First-principles data

When neutral F at an interstitial site in monoclinic Ge₅Si₂C [Pm, No. 6] (32-atom simulation cell) is calculated with DFT-HSE06, the density of states within about 0.4 eV of the Fermi level is 0.110 states/eV per atom.
When a (100) slab of monoclinic Al₆AsSb₅ [C2, No. 5] (19.3 Å thin film) is calculated with DFT (LDA), the electron affinity is 4.5 eV.
We ran rVV10 on a sheet of SnH2F2 [P21] (1 layer) and found that its calculated band gap is 4.2 eV.
When a two-dimensional structure of monoclinic InSb₅Te₉ [Cm, No. 8] (1 monolayer) is calculated with HSE06+D3 (remark: doubtful), the electron affinity is 4.4 eV.
When Y4IrAg3 [P4/mmm] is calculated with DFT-r2SCAN, the calculated band gap is 0.0 eV.
We ran DFT-r2SCAN on Br substituting for Se (next to 1 Cu and 2 Sc) in BaScCuSe3 [P21/m] (1 in 12) and found that its lattice constant a is 8.502 Å, its lattice constant b is 4.068 Å, its lattice constant c is 9.189 Å, its mean distance from the doped site to its 3 nearest neighbours is 2.910 Å and its change in volume per atom is 0.624 %.
We ran DFT-HSE06 on hexagonal ScTiNi [P-62m, No. 189] and found that its calculated band gap is 0.0 eV.
When tetragonal Co₂IrPdSi₂ [P-4m2, No. 115] is calculated with DFT-PBEsol, the calculated band gap is 0.0 eV.
We ran HISS on Au4CuGa2 [Pbam] and found that its density of states within about 0.4 eV of the Fermi level is 0.237 states/eV per atom.
We ran DFT-HSE06 on tetragonal Sn₂HgS₃ [I4/mmm, No. 139] (remark: doubtful: it includes the strain energy of another functional's geometry) and found that its energy of formation is -0.2 eV per atom.
When Rh substituting for Nb in Nb3Se4 [P63/m] (8.33% Rh) is calculated with DFT-r2SCAN, the density of states within about 0.4 eV of the Fermi level is 0.404 states/eV per atom.
We ran DFT-r2SCAN on a (001) slab of orthorhombic Ti₅C₄O [Immm, No. 71] (15.2 Å thin film) and found that its surface energy is 3.6 J/m².
We ran DFT-r2SCAN on hexagonal ZrNiGa [P-62m, No. 189] and found that its density of states within about 0.2 eV of the Fermi level is 0.334 states/eV per atom.
When Li at the Zn position in cubic Ni₃ZnC [Pm-3m, No. 221] (site fraction 1/8) is calculated with DFT (LDA) (remark: doubtful: it includes the strain energy of another functional's geometry), the substitution energy is -0.3 eV.
We ran r2SCAN+rVV10 on In at the Pb position in a sheet of PbZnSeTe (site fraction 1/9) (remark: doubtful: it includes the strain energy of another functional's geometry) and found that its substitution energy is 0.1 eV.
When the (110) surface of CaAuIn2 [Cmcm] (8.4 Å film) is calculated with HISS+SOC, the work function is 3.2 eV.
We ran r2SCAN+D3(BJ) on Si at the P position in trigonal TiP₂O₆F₂ [P-3, No. 147] (site fraction 1/6) and found that its substitution energy is 1.1 eV.
When a (101) slab of tetragonal TlAlPo₂ [I4/mcm, No. 140] (8.1 Å thin film) is calculated with DFT-r2SCAN, the calculated smallest direct gap is 1.660 eV.
We ran DFT-HSE06 on tetragonal ordered In₀.₅Ga₀.₂₅Al₀.₂₅Te [I-42m, No. 121] and found that its calculated smallest direct gap is 0.288 eV.
When a (11-20) slab of rhombohedral ordered Hg₀.₂Zn₀.₈S₀.₂Te₀.₈ [R3m, No. 160] (6.4 Å thin film) is calculated with HISS+SOC, the calculated band gap is 2.5 eV.
We ran DFT-r2SCAN on a (11-20) slab of rhombohedral K₅AuP₂ [R-3m, No. 166] (8.3 Å thin film) (remark: doubtful: the gap is so narrow that the bands may be crossed or inverted) and found that its calculated smallest direct gap is 0.064 eV.
We ran r2SCAN+SOC on V substituting for Nb (site 1 of 2) in TiNb3Mo4 [Pmmm] (1 in 12) (remark: doubtful: it includes the strain energy of another functional's geometry) and found that its substitution energy is 0.2 eV.
We ran r2SCAN+rVV10 on CsRbK2Sr4Bi4 [I4mm] (remark: doubtful: it includes the strain energy of another functional's geometry) and found that its energy of mixing from RbKSr2Bi2 and CsKSr2Bi2 in the P4mm structure is 0.200 meV/atom.
We ran DFT-r2SCAN on Ru at the Ir position in hexagonal BaIr₂In₉ [P6/mmm, No. 191] (site fraction 1/4) and found that its lattice constant a is 8.941 Å, its lattice constant c is 4.295 Å, its mean distance from the doped site to its 9 nearest neighbours is 2.779 Å and its change in volume per atom is -0.257 %.
When La2Ti2O7 [C2/m] is calculated with DFT-HSE06, the calculated widest gap near the Fermi level is 5.804 eV and the calculated gap between filled and empty levels is 5.804 eV. Experimentally, La2Ti2O7 (P21) has an optical gap of 4.0 eV.
We ran DFT-PBEsol on CaRh2GaSi [I4mm] and found that its density of states within about 0.4 eV of the Fermi level is 0.399 states/eV per atom.
We ran PET-OMat-S (machine-learned potential) on a (100) slab of tetragonal ScZrSe [P4/nmm, No. 129] (11.3 Å thin film) and found that its surface energy is 1.2 J/m².
When Ni at the Si position in HP3-silicon disulfide (site fraction 1/8) is calculated with PBEsol+DMFT, the largest lasting moment of a d shell in the paramagnet is 0.486 μB and the largest instantaneous moment of a d shell is 1.097 μB.
We ran HSE12s on a slab model of the (001) surface of PtNi₂ (film thickness ~11 Å) and found that its calculated band gap is 0.0 eV.
When rhombohedral Cs₃KTa₃BiO₁₂ [R-3m, No. 166] is calculated with DFT-PBEsol, the volume is 14 Å³ per atom.
When a neutral S-on-Sb antisite defect (site 2 of 4) in monoclinic ordered Sb₂S₀.₅Se₁.₅Te [Cm, No. 8] (30 atoms per supercell, pure elements as reference) is calculated with SG4 (remark: doubtful: it includes the strain energy of another functional's geometry), the defect formation energy is 1.6 eV.
When Ta6W5Ru [Immm] is calculated with DFT-PBEsol, the elastic Debye temperature is 327.6 K.